HfTiC (P4/nmm) by r²SCAN -> crystallographic density D_x 10.22 g/cc, mean NN distance 2.444 Å, a-axis length 3.400 Å, unit-cell edge length c 6.704 Å, avg. NN distance at the C site (9 neighbors) 2.474 Å
InGaSSe (Pmn21), -2% biaxial strain in the (001) plane by r²SCAN -> CBM effective mass 0.33 mₑ
NbMoSe4 (P-3m1), uniaxial strain ε = +1.5% along [11-20] by r2SCAN+D3(BJ) -> a-axis length 3.381 Å, unit-cell edge length c 25.75 Å, crystallographic density D_x 6.514 g/cc, mean NN distance 2.557 Å, d_min(Mo–first shell) 2.537 Å, longest center-to-vertex distance in the Mo coordination polyhedron 2.552 Å
Cd4SeTe3 (P3m1), on the lattice of Cd4STe3 by r²SCAN -> bulk elastic modulus 48 GPa